Computed values

Crystal; Space group; Case; Method; Remark; Result
Si dangling bond back-bonded to three Si atoms near the HfO2/Si(001) interface; -; 0.6 Å into the Si from interface 1, the upper (001) face of Si against HfO2; hybrid DFT (HSE06); "one site in one model; a nearby site is lower; a lower state of another sort isn't counted; this method failed its lab check"; effective correlation energy U (charge 0) 0.80 eV
interstitial H in amorphous InGaZnO4 of low density (5.24 g/cm³); -; 168-atom sample no. 6; HISS + transition-state theory with r2SCAN prefactors; "a learned potential made the glass; the activation energy is too high, to judge by measurements"; "log10 of the defect's diffusivity in cm²/s (charge +1, at 100 °C) -21.7; log10 of the defect's diffusivity in cm²/s (charge +1, at 200 °C) -17.5; log10 of the defect's diffusivity in cm²/s (charge +1, at 300 °C) -14.7; log10 of the defect's diffusivity in cm²/s (charge +1, at 400 °C) -12.8"
cubic boron nitride; -; Mg atom occupying a B lattice site (Mg(B)); DFT (r2SCAN); -; "Bader charge of the Mg atom (defect charge +1) 1.67 e; Bader charge of the Mg atom (defect charge -1) 1.67 e"
TiSi; Pnma; W on Ti's site; DFT (r2SCAN); not checked against measurements; "formation energy relative to that of W's most stable site (extreme Ti-rich limit, where a native defect costs no energy) 0.94 eV; formation energy relative to that of W's most stable site (extreme Si-rich limit, where a native defect costs no energy) 0.00 eV; formation energy relative to that of W's most stable site (chemical potentials midway between their two extremes) 0.00 eV"
beta-Si3N4; P63/m; interstitial H, charge +1; DFT-PBEsol; -; "distance from H to N (the nearest N) 1.11 Å; stretching force constant between H and N (the nearest N) 14.6 eV/Å²; distance from H to N (the 2nd nearest N) 1.58 Å; stretching force constant between H and N (the 2nd nearest N) -2.7 eV/Å²; distance from H to Si (the 3 nearest Si) 2.22 Å; stretching force constant between H and Si (the 3 nearest Si) 3.2 eV/Å²"
amorphous In-Ga-Zn oxide (In:Ga:Zn = 2:2:1); -; O atom (bonded to 1 In and 2 Ga at 1.87 to 2.16 Å), defect-free, quenched sample 1; DFT (r2SCAN); "such values missed their lab check; a learned potential made the glass"; "quadrupole coupling C_Q of ¹⁷O 5.65 MHz; field-gradient asymmetry η 0.56"
GaEt3 adsorbed on bare NiSi(010), in the setting Pnma, whose b is the shortest axis; -; coverage 0.89 per nm², intact; rev-vdW-DF2; "not checked against measurements; may include a relaxation of the slab itself; partly dissociated, with a bond stretched by over 18%; the thin slab distorts; the surface is metastable, as it has a lower form; at best metastable, as a reacted form is lower in r2SCAN+rVV10"; adsorption energy (negative if bound) -1.33 eV
gas-phase reaction TiEt4 + NH3 → TiEt3(NH2) + C2H6; -; -; ωB97M(2)//PBE0-D3(BJ); not checked against measurements; reaction enthalpy at 298 K -119.1 kJ/mol
the reaction AlClI* → AlI* + Cl* on Al/Rh-terminated RhAl(110); -; -; optB88-vdW//rev-vdW-DF2; "this method puts whole depositions too far uphill; a pose with a barely broken bond is lower"; reaction energy (each species adsorbed separately) 0.15 eV
CH2C(O)CHCCHC adsorbate on Ru(0001); -; -; rev-vdW-DF2; -; "shortest bond from adsorbate C to surface Ru 2.00 Å; shortest bond from adsorbate O to surface Ru 2.03 Å; longest C-C bond length within the adsorbate 1.46 Å; C-O bond length within the adsorbate 1.32 Å"
GaN (gallium(III) nitride); -; Sb atom occupying a N lattice site (Sb(N)), charge +2, spin 1, about C1 symmetry, nucleus: Ga with 3 N at 1.91 Å and 1 Sb at 2.55 Å, 2.55 Å from the atom with the most spin; PBEsol on HSE06 geometries; the ground state is unsure; "quadrupole coupling eQVzz/h of ⁶⁹Ga 53.4 MHz; net spin on the atom (in its Voronoi cell) 0.070 electrons"
pristine W(110); -; "reaction [C2H3O2]* + Mo(cht)(CO)3 → [C2H3O2]Mo(cht)(CO)2* + CO (Mo(cht)(CO)3 = tricarbonyl(cycloheptatriene)molybdenum) at a full inhibitor layer of acetic acid (bound by AcOH → C2H3O2* + ½ H2; 7.4 per nm²), 1.48 nm² cell"; rev-vdW-DF2//r2SCAN+rVV10; not checked against measurements; "reaction energy (from the separated reactants to the adsorbed products) 1.05 eV; reaction energy (from the separated reactants to the separated products) 1.20 eV"